First-principles data

Q: What does DFT (r2SCAN) give for Tl2InTaS5 (P-1)?
A: The theoretical density is 5.88 g/cm³, the decomposition energy ΔEd (compound minus competing phases) is 52 meV per atom and the crystal binding energy relative to isolated atoms is 4.05 eV atom⁻¹.

Q: What does r²SCAN+rVV10 give for monoclinic Zn2ZrTiTe6 (Pm, monoclinic)?
A: The V/N is 29.1 Å^3/atom.

Task: estimate the hybrid DFT (HSE06) result for tetragonal ScOsO4 (I41md, tetragonal).
Answer: calculated band gap 1.68 eV

Task: estimate the DFT (r2SCAN) result for trigonal SrScBrO6 (P312, trigonal).
Answer: total magnetic moment per atom 0.00 μB per atom

Q: What does DFT (r2SCAN) give for monoclinic CoAl2Ge (C2/m, monoclinic) (nonmagnetic calculation)?
A: The formation energy per atom is -0.17 eV atom⁻¹.

Task: estimate the DFT (r2SCAN) result for Sr2Cu2IrO5 (C2/c).
Answer: formation energy per atom -1.62 eV atom⁻¹

Q: What does r²SCAN+rVV10 give for triclinic HgWI6 (P-1, triclinic)?
A: The theoretical density is 5.83 g/cm³, the decomposition energy ΔEd (compound minus competing phases) is 34 meV per atom and the crystal binding energy relative to isolated atoms is 2.41 eV atom⁻¹.

Q: What does DFT (r2SCAN) give for BaGe2NbN5 (P21)?
A: The total magnetic moment per atom is 0.00 μB per atom.

Task: estimate the r²SCAN+rVV10 result for tetragonal Cu2FeGaTe4 (I-42m, tetragonal).
Answer: shear modulus 21 GPa and elastic modulus 56 GPa

Q: What does DFT (r2SCAN) give for the (010) surface of LiTa3Ir3AlSn2 (Imm2)?
A: The work function is 4.46 eV.

Q: What does DFT (r2SCAN) give for tetragonal CrIr2Ag (P4/mmm, tetragonal)?
A: The total magnetic moment per atom is 0.18 μB per atom.

Task: estimate the DFT (r2SCAN) result for orthorhombic TiCrSn4 (F222, orthorhombic).
Answer: K0 66 GPa